DFT results

| formula | space group | system | method | remark | result | expt. |
|---|---|---|---|---|---|---|
| HfZrNi3 | Cmc21 | - | PET-OMat-S (machine-learned potential) | - | bulk modulus B_0 154 GPa | - |
| rock-salt chromium mononitride | #225 | Pd substituting for Cr (Pd_{Cr}), 1 out of 16 | GGA-PBEsol | not the ground state | mean density of states in a window of roughly ±0.4 eV centred on E_F 0.999 states/eV per atom; degree of spin polarisation around E_F 47.45 %; maximum local spin moment 1.871 Bohr magnetons | - |
| ordered Mn2Ga0.5Al2.5 | #12 | (1 0 0) face, 11.8 Å thick | GGA-PBEsol | - | surface energy σ 2.12 J/m2 | - |
| Cd3HgS3Se | Cm | - | r²SCAN | - | mean atomic volume 26.4 Å³/atom | - |
| cadmium zinc sulfide (CdZn2S3) | #160 | Ga substituting for Zn (Ga_{Zn}) (site 1 of 2), 1 out of 8 | GGA-PBEsol | - | substitution energy 1.33 eV | - |
| barium palladium phosphide (BaPdP) | #109 | (1 0 0) face, 4.4 Å thick | GGA-PBEsol | - | surface energy σ 0.77 J/m2 | - |
| ZrNI | P4/nmm | - | RS-DDH | - | calculated band gap 2.78 eV | - |
| InAl5PAs5 | P3m1 | neutral As interstitial, 48-atom cell, from the pure elements | PET-OMat-S (machine-learned potential) | - | defect formation energy 2.64 eV | - |
| lithium palladium iodide (Li2PdI6) | #162 | - | HSE06+D3 | - | calculated minimum direct band gap 1.527 eV | - |
| tetragonal YC2 | I4/mmm | (001) surface, 6.1 Å film | GGA-PBEsol | - | calculated band gap 0.00 eV | bulk YC2 (CaC2 type (C11a), body-centred tetragonal, I4/mmm): band gap 0 eV (a metal, no gap) |
| cesium zinc tin telluride (Cs2ZnSnTe4) | #121 | Pb substituting for Sn (Pb_{Sn}), 1 out of 4 | HSE | - | calculated width of the largest electronic gap close to E_F 1.226 eV; calculated energy separation between the highest filled and lowest empty states 1.226 eV | - |
| potassium fluoride (KF) | #221 | (1 1 0) face, 11.2 Å thick | HSE | - | mean nearest-neighbour distance 2.762 Å; distance between the top and bottom atomic planes of the slab 9.082 Å; minimum interatomic distance 2.748 Å | - |
| WFePd6 intermetallic | #123 | neutral missing W atom (v_{W}), 32 atoms per supercell | HSE | - | mean density of states in a window of roughly ±0.4 eV centred on E_F 0.297 states/eV per atom; degree of spin polarisation around E_F -15.28 %; net spin magnetisation per cell 17.93 Bohr magnetons; maximum local spin moment 3.927 Bohr magnetons | - |
| HPbOI | Pnma | (010) surface, 6.3 Å film | vdW-DF-C09 | doubtful: it includes the strain energy of another functional's geometry | surface energy σ 0.49 J/m2 | - |
| HfNi7As2 | I4/mmm | neutral Ni vacancy (4-fold site), 50-atom cell, from the pure elements | MACE-MPA-0 (machine-learned potential) | - | defect formation energy 0.16 eV | - |
| Mg4NiO5 | C2/m | (100) surface, 8.6 Å film | r2SCAN+rVV10 | - | magnetization M 0.23 μB/atom | - |
| Ca3Au2Zn9 intermetallic | #12 | neutral missing Ca atom (v_{Ca}) (next to 2 Au and 14 Zn), 28 atoms per supercell | r²SCAN | - | mean density of states in a window of roughly ±0.4 eV centred on E_F 0.372 states/eV per atom | - |
| strontium monofluorophosphate (SrPO3F) | #14 | S substituting for F (S_{F}), 1 out of 4 | optB88-vdW | - | calculated width of the largest electronic gap close to E_F 4.280 eV; calculated energy separation between the highest filled and lowest empty states 0.524 eV | - |
| AgCu2Sn4 intermetallic | #166 | (10-11) face, 7.4 Å thick | GGA-PBEsol | - | work function φ 4.21 eV | - |
| Al4NP3 | #160 | As substituting for P (As_{P}) (site 3 of 3), 1 out of 12 | PET-OMat-S (machine-learned potential) | - | substitution energy 0.51 eV | - |
| PbSn4Se5 | C2/m | (100) surface, 18.3 Å film | HSE | doubtful: the cells may differ in a second way, such as a distortion that only some of them made, so their differences needn't come from the stated change | calculated band gap 0.35 eV | - |
| Mg6PtAg2 intermetallic | #164 | (10-10) face, 12.2 Å thick | GGA-PBEsol | - | work function φ 3.77 eV | - |
| ordered Mg0.4Zn0.6S | #119 | - | rVV10 | - | calculated band gap 2.29 eV | - |
| SrCuInS3 | P21/m | (010) surface, 7.8 Å film | r²SCAN | - | ionization potential 4.96 eV | - |